DFT results

- monoclinic zirconium oxide (space group #14), complex formed by Ca substituting for Zr and F substituting for O, charge 0, spin 1/2, on the O site with 3 Zr at a mean 2.09 Å, about C1 symmetry, nucleus: Zr with 7 O at 1.99 to 2.35 Å, 2.14 Å from the atom with the most spin: DD-PBE0 on HSE06 geometries (remark: this charge is never the stable one) quadrupole interaction constant eQV_zz/h for zirconium-91 -40.9 MHz, site spin magnetisation (Voronoi-cell integration) -0.012 electrons